Calculated properties

Formula & Space group & Theory & Result \\
\hline
K$_2$HgCdBr$_6$ & #146 & r2SCAN+rVV10 & mean Bader basin volume V$_{Bader}$ of K 23.4 Å^3; mean Bader basin volume V$_{Bader}$ of Hg 21.0 Å^3; mean Bader basin volume V$_{Bader}$ of Cd 17.0 Å^3; mean Bader basin volume V$_{Bader}$ of Br 38.5 Å^3 \\
K2AuH & Cmcm & HSE06 hybrid DFT & calculated direct band gap 0.61 eV; calculated band gap with SOC 0.67 eV; calculated spin-orbit-corrected direct band-gap energy 0.67 eV \\
HfMn$_2$Si$_2$ & #139 & r2SCAN meta-GGA & abs(m$_{spin}$) on Mn (SOC) 2.29 μ_B; total spin moment M$_{spin}$ with spin–orbit coupling (SOC) 4.45 μB per formula unit \\
Y$_2$Ir$_2$Ga & #15 & r2SCAN meta-GGA & absorptive part ε$_2$ of the interband dielectric function averaged from 800 to 2500 nm 35 \\
UCo$_4$B & #191 & r2SCAN meta-GGA & V/N 11.9 Å3/atom \\
Ca$_4$Au$_3$As & #139 & r2SCAN meta-GGA & density of states at the Fermi energy including spin-orbit interaction 0.36 per eV per atom \\
Li$_2$BeSiSe$_4$ & #82 & HSE06 hybrid DFT & calculated band gap 3.58 eV \\
Hf$_8$C$_2$O & #12 & r2SCAN meta-GGA & interband contribution to ε$_2$ at 0.5 eV 63; interband contribution to ε$_2$ at 0.75 eV 43; interband contribution to ε$_2$ at 1 eV 29; interband contribution to ε$_2$ at 1.25 eV 22; interband contribution to ε$_2$ at 1.5 eV 18; interband contribution to ε$_2$ at 2 eV 15 \\